First-principles data

YGaN₂ in Pmc2₁; HSE; calculated VBM–CBM gap 2.35 eV
Y2SbSe in Pmmn; r²SCAN; calculated VBM–CBM gap 0.00 eV